DFT results

formula & system & method & remark & result \\
\hline
gaseous Ni(HCOO)Cp & - & ωB97M-V//ωB97X-D3(BJ) & - & GS spin multiplicity 3 \\
gaseous MoF2(OH)3 & - & ωB97M-V//PBE0-D3(BJ) & - & multiplicity of the most stable spin state 2 \\
gaseous V(OH)2⁺ & cation of: dihydroxovanadium & ωB97M-V//ωB97X-D3(BJ) & - & GS spin multiplicity 3 \\
gaseous MoHF3 & - & ωB97M-V//PBE0-D3(BJ) & - & multiplicity of the most stable spin state 3 \\
gaseous XeF3⁺ & cation of: xenon trifluoride & ωB97M-V//ωB97X-D3(BJ) & - & GS spin multiplicity 1 \\
gaseous Ru(Me-amd)⁻ & anion of: (N,N'-dimethylacetamidinato)ruthenium & ωB97M-V//ωB97X-D3(BJ) & - & GS spin multiplicity 5 \\
gaseous Ir(Me-amd)3 & Me-amd: N,N'-dimethylacetamidinato & ωB97M-V//PBE0-D3(BJ) & - & multiplicity of the most stable spin state 1 \\
gaseous Te(OMe)⁺ & cation of: methoxotellurium & ωB97M-V//ωB97X-D3(BJ) & - & GS spin multiplicity 3 \\
gaseous Fe(C6H6)(dmbd) & dmbd: 2,3-dimethylbutadiene & ωB97M-V//PBE0-D3(BJ) & - & multiplicity of the most stable spin state 1 \\
gaseous Mo(allyl)2⁺ & cation of: bis(allyl)molybdenum & ωB97M-V//ωB97X-D3(BJ) & - & GS spin multiplicity 4 \\
gaseous iPr-fmd⁺ & rearranged, cation of: the neutral radical of the N,N'-diisopropylformamidinato ligand & ωB97M-V//ωB97X-D3(BJ) & - & GS spin multiplicity 1 \\
gaseous H2NO⁻ & anion of: aminoxyl radical & ωB97M-V//ωB97X-D3(BJ) & - & GS spin multiplicity 1 \\
gaseous RhF(CO)3 & name: tricarbonylfluororhodium & ωB97M-V//ωB97X-D3(BJ) & - & GS spin multiplicity 1 \\
gaseous ReMe3⁻ & anion of: trimethylrhenium & ωB97M-V//ωB97X-D3(BJ) & - & GS spin multiplicity 4 \\
gaseous VO(OiPr)⁺ & cation of: isopropoxooxovanadium & ωB97M-V//ωB97X-D3(BJ) & - & GS spin multiplicity 2 \\
gaseous Hf(MeCp)⁻ & anion of: (methylcyclopentadienyl)hafnium & ωB97M-V//ωB97X-D3(BJ) & a ground state's spin is unsure; more diffuse functions might bind the anion more & GS spin multiplicity 3 \\
gaseous NbCl2 & - & ωB97M-V//PBE0-D3(BJ) & - & multiplicity of the most stable spin state 4 \\
gaseous Ru(acac)2(CO)⁻ & anion of: bis(acetylacetonato)(carbonyl)ruthenium & ωB97M-V//ωB97X-D3(BJ) & - & GS spin multiplicity 2 \\
gaseous Mo(NtBu)Me2⁺ & cation of: (tert-butylimido)dimethylmolybdenum & ωB97M-V//ωB97X-D3(BJ) & - & GS spin multiplicity 2 \\
gaseous PdH(acac)⁻ & anion of: (acetylacetonato)hydridopalladium & ωB97M-V//ωB97X-D3(BJ) & - & GS spin multiplicity 2 \\
gaseous CoCl2(NMe3) & name: dichloro(trimethylamine)cobalt & ωB97M-V//ωB97X-D3(BJ) & - & GS spin multiplicity 4 \\
gaseous MoClBr2 & name: dibromochloromolybdenum & ωB97M-V//ωB97X-D3(BJ) & - & GS spin multiplicity 4 \\
gaseous MoHCp(CO)2 & - & ωB97M-V//ωB97X-D3(BJ) & - & GS spin multiplicity 1 \\
gaseous NbOCl & name: chlorooxoniobium & ωB97M-V//ωB97X-D3(BJ) & - & GS spin multiplicity 3 \\